Calculated properties

Compound & Theory & Remark & Segregation energy from its most stable site in bulk Mo (negative if bound) [eV] \\
\hline
Si diffusion along the Σ19 (116)[1-10] symmetric tilt grain boundary in bcc Mo & RPBE & the same calculation in r2SCAN missed its lab check & -1.49 \\